DFT results

Q: What does DFT-HSE06 give for KNaLiP in R3m?
A: The calculated energy gap is 0.7 eV.

Q: What does DFT-r2SCAN give for ScSF in P4/nmm (remark: doubtful)?
A: The ε_∞ (isotropic average) is 7.439 and the polarization-averaged long-wavelength refractive index is 2.728.

Task: estimate the r2SCANh result for ceria (CeO₂) (+1.5% [001]/[110] shear strain).
Answer: calculated energy gap 3.1 eV
As measured, unstrained CeO2 (Fm-3m) has a band gap of 3.15 eV.

Task: estimate the PET-MAD-S 1.6 (machine-learned potential) result for TiRh₂Sn in I4/mmm.
Answer: bulk elastic modulus 174 GPa

Task: estimate the PET-OMat-S (machine-learned potential) result for AgAl₇ in Fmmm.
Answer: enthalpy of formation 0.0 eV/atom

Q: What does HSE12+SOC give for Au₅InP in P4/mmm?
A: The density of electronic states g(E) within roughly 0.2 eV on either side of the Fermi level is 0.238 states/eV per atom.

Task: estimate the DFT-PBEsol result for In₅As₃SO₂ in Pmm2 (ε_[100] = -1.6%, uniaxial).
Answer: E_strain 1.546 meV per atom and σ (uniaxial, tension positive) -1.193 GPa

Q: What does HISS give for Co₃Si in Pm3̄m (under biaxial strain of +1.5% in the (111) plane)?
A: The calculated energy gap is 0.0 eV.
Experiment gives unstrained Co3Si (phase not stated) a band gap of 0 eV (metallic, no gap).

Task: estimate the DFT-r2SCAN result for Cs₂CdS₂ in Ibam (remark: doubtful).
Answer: directional harmonic mean hole mass ⟨1/m_h*⟩⁻¹ 2.034 m0

Q: What does DFT-r2SCAN give for Ga₃AlP₂As₂ in R3m (under biaxial strain of +3% in the (112̄0) plane) (remark: without LO-TO splitting)?
A: The highest optical phonon frequency at Γ is 408 cm-1.

Task: estimate the optPBE-vdW result for KRb₃Sr₄BiAs₃ in I4mm.
Answer: enthalpy of formation -0.8 eV/atom

Q: What does DFT-r2SCAN give for BaTiO3 in R-3?
A: The calculated energy gap is 4.0 eV.
Measurements on BaTiO3 (tetragonal, P4mm) find a band gap of 3.3 eV.

Q: What does PET-MAD-S 1.6 (machine-learned potential) give for KInSi in P-6m2?
A: The bulk elastic modulus is 33 GPa.

Q: What does DFT-PBEsol give for Zr6InGa2N3 in C2/m?
A: The enthalpy of formation is -1.2 eV/atom.

Q: What does DFT-r2SCAN give for Ga₅As₂Sb₃ in R3̄m?
A: The wavenumber of the lowest-lying optical phonon at the Brillouin zone centre (negative if imaginary) is 36.92 cm-1.

Q: What does vdW-DF give for ScSeF in C2/m (under biaxial strain of +2.25% in the (001) plane) (remark: without LO-TO splitting)?
A: The highest optical phonon frequency at Γ is 335 cm-1.

Task: estimate the MACE-MPA-0 (machine-learned potential) result for Mg₂SnSiP₄ in I4̄.
Answer: wavenumber of the lowest-lying optical phonon at the Brillouin zone centre (negative if imaginary) 110.9 cm-1

Q: What does DFT-r2SCAN give for RbLiBr₂ in Immm (ε_[100] = -1.5%, uniaxial)?
A: The longest Br–neighbour distance in the first coordination sphere is 2.557 Å and the mean transverse strain ε_trans is 0.401 %.

Q: What does Stillinger-Weber (force field) give for Zn₄SSe₂Te in Amm2?
A: The wavenumber of the lowest-lying optical phonon at the Brillouin zone centre (negative if imaginary) is 79.04 cm-1.

Q: What does PET-OMAD-S+D3(BJ) (machine-learned potential) give for LuInN₂ in I4₁/amd?
A: The single-crystal elastic constant C44 is 150.0 GPa, the VRH Poisson's ratio is 0.234, the longitudinal acoustic velocity (polycrystalline average) is 5.748 km/s, the S-wave velocity of the polycrystalline material is 3.387 km/s and the θ_D from the mean sound velocity is 482.8 K.

Task: estimate the PET-OMAD-S (machine-learned potential) result for Ti₂WC₂Si in P6₃mc (remark: without LO-TO splitting).
Answer: highest optical phonon frequency at Γ 665 cm-1

Task: estimate the PET-MAD-S 1.6 (machine-learned potential) result for In₂Ga₃P₄Sb in R3m (under biaxial strain of -0.8% in the (0001) plane).
Answer: wavenumber of the lowest-lying optical phonon at the Brillouin zone centre (negative if imaginary) 38.90 cm-1

Task: estimate the r2SCAN-L result for MoHf₂S₆ in R3̄.
Answer: density of electronic states g(E) within roughly 0.2 eV on either side of the Fermi level 0.402 states/eV per atom, spin polarization near the Fermi level 99.74 % and largest single-site spin moment (m_max) 1.672 Bohr magnetons

Q: What does MACE-MPA-0 (machine-learned potential) give for Cu₂CdHfSe₂Te₂ in Fmm2?
A: The wavenumber of the lowest-lying optical phonon at the Brillouin zone centre (negative if imaginary) is 38.69 cm-1.